First-principles data

With HSE06, we obtain for neutral antisite tellurium on the titanium sublattice (Te$_{Ti}$) in MoTiS$_2$Te$_2$ (P$\bar{6}$m2, #187) (24-atom cell) a total spin moment m$_s$ of the cell of 0.001 Bohr magnetons and a largest local magnetic moment (spin contribution) of 0.000 Bohr magnetons.
With HSE06, we obtain for Ga$_2$IrCr(110) surface (Fm$\bar{3}$m, #225) (10.7 Å film) (remark: doubtful: it includes the strain energy of another functional's geometry) a surface energy σ of 1.05 J/m^2.